Ac2SnS5 (space group Pbam, orthorhombic) | DFT-r2SCAN | electric field gradient (EFG) V_zz at actinium nuclei: 12.7 ×10²¹ V/m² | η of the EFG at Ac: 0.00 | electric field gradient (EFG) V_zz at tin nuclei: 4.99 ×10²¹ V/m² | η of the EFG at Sn: 0.80
Mg4B6O12Se (space group I-43m, cubic) | DFT-r2SCAN | electric field gradient (EFG) V_zz at selenium nuclei: 0.00 ×10²¹ V/m²
Mg2BN2Cl (space group Pbca) | DFT-r2SCAN | electric field gradient (EFG) V_zz at boron nuclei: -3.95 ×10²¹ V/m² | η of the EFG at B: 0.03 | B quadrupolar coupling constant C_Q (absolute value): 3.88 MHz | highest nuclear quadrupole resonance frequency of boron: 1.94 MHz | electric field gradient (EFG) V_zz at chlorine nuclei: -2.64 ×10²¹ V/m² | η of the EFG at Cl: 0.88
Tl3Sc3HfTe8 (space group R-3m, rhombohedral) | r2SCAN+rVV10 | electric field gradient (EFG) V_zz at hafnium nuclei: -4.31 ×10²¹ V/m² | η of the EFG at Hf: 0.00 | Hf quadrupolar coupling constant C_Q (absolute value): 351 MHz | highest nuclear quadrupole resonance frequency of hafnium: 75.3 MHz
RbHgPdCl5 (space group C2/c, monoclinic) | r2SCAN+rVV10 | electric field gradient (EFG) V_zz at rubidium nuclei: -2.27 ×10²¹ V/m² | η of the EFG at Rb: 0.17 | Rb quadrupolar coupling constant C_Q (absolute value): 7.34 MHz | highest nuclear quadrupole resonance frequency of rubidium: 3.69 MHz
La2YP3 (space group P-3m1, trigonal) | r2SCAN+rVV10 | electric field gradient (EFG) V_zz at lanthanum nuclei: -0.26 ×10²¹ V/m² | η of the EFG at La: 0.00 | La quadrupolar coupling constant C_Q (absolute value): 1.30 MHz | highest nuclear quadrupole resonance frequency of lanthanum: 0.279 MHz | electric field gradient (EFG) V_zz at yttrium nuclei: 0.12 ×10²¹ V/m² | η of the EFG at Y: 0.00
Sb3TeSe6 (space group P21/m, monoclinic) | r2SCAN+rVV10 | electric field gradient (EFG) V_zz at tellurium nuclei: -53.8 ×10²¹ V/m² | η of the EFG at Te: 0.05
RhZnGa4 (space group I4/mcm, tetragonal) | DFT-r2SCAN | electric field gradient (EFG) V_zz at zinc nuclei: -8.93 ×10²¹ V/m² | η of the EFG at Zn: 0.00 | Zn quadrupolar coupling constant C_Q (absolute value): 26.3 MHz | highest nuclear quadrupole resonance frequency of zinc: 7.90 MHz | electric field gradient (EFG) V_zz at gallium nuclei: -4.66 ×10²¹ V/m² | η of the EFG at Ga: 0.81